DFT results

At the DD-RSH-CAM level, interstitial Ta in hexagonal La2O3 (P-3m1) shows a distance between Ta and its nearest neighbor O in the +5 charge state of 1.97 Å, a distance between Ta and its nearest neighbor O in the +3 charge state of 2.17 Å, a distance between Ta and its nearest neighbor O in the +2 charge state of 2.21 Å and a distance between Ta and its nearest neighbor O in the +1 charge state of 2.24 Å.

At the DFT-HSE06 level, interstitial Ta in alpha-TeO2 (P41212) (remark: this charge state isn't settled) shows a distance between Ta and its nearest neighbor O in the +5 charge state of 1.86 Å, a distance between Ta and its nearest neighbor O in the +3 charge state of 1.82 Å and a distance between Ta and its nearest neighbor O in the +1 charge state of 1.86 Å.

At the DFT-HSE06 level, Ta on Hf's site in HfSiO4 (I41/amd) shows a distance between Ta and its nearest neighbor O in the +1 charge state of 2.04 Å, a displacement of Ta from the lattice site in charge state +1 of 0.00 Å, a distance between Ta and its nearest neighbor O in the 0 charge state of 2.12 Å, a displacement of Ta from the lattice site in charge state 0 of 0.00 Å, a distance between Ta and its nearest neighbor O in the -1 charge state of 2.11 Å and a displacement of Ta from the lattice site in charge state -1 of 0.18 Å.

According to DD-RSH-CAM, a tantalum interstitial defect in B-Nb₂O₅ (C2/c) (remark: the guest may have taken a host atom's site; this charge state isn't settled) has a distance between Ta and its nearest neighbor O in the +5 charge state of 1.92 Å, a distance between Ta and its nearest neighbor O in the +3 charge state of 1.81 Å, a distance between Ta and its nearest neighbor O in the +2 charge state of 1.82 Å and a distance between Ta and its nearest neighbor O in the +1 charge state of 1.82 Å.

According to DD-RSH-CAM, a tantalum interstitial defect in t-HfO₂ (remark: this charge state isn't settled) has a distance between Ta and its nearest neighbor O in the +5 charge state of 1.94 Å, a distance between Ta and its nearest neighbor O in the +3 charge state of 2.14 Å, a distance between Ta and its nearest neighbor O in the +2 charge state of 2.14 Å and a distance between Ta and its nearest neighbor O in the +1 charge state of 2.16 Å.

At the DFT-r2SCAN level, a tantalum interstitial defect in ceria (CeO₂) (remark: this charge state isn't settled) shows a distance between Ta and its nearest neighbor O in the +5 charge state of 1.93 Å and a distance between Ta and its nearest neighbor O in the +3 charge state of 2.17 Å.

According to DFT-r2SCAN, a tantalum atom occupying a silicon lattice site in sinoite (Si₂ON₂) (remark: this charge state isn't settled) has a distance between Ta and its nearest neighbor O in the +1 charge state of 1.86 Å, a displacement of Ta from the lattice site in charge state +1 of 0.12 Å, a distance between Ta and its nearest neighbor O in the 0 charge state of 1.89 Å, a displacement of Ta from the lattice site in charge state 0 of 0.24 Å, a distance between Ta and its nearest neighbor O in the -2 charge state of 1.82 Å and a displacement of Ta from the lattice site in charge state -2 of 0.70 Å.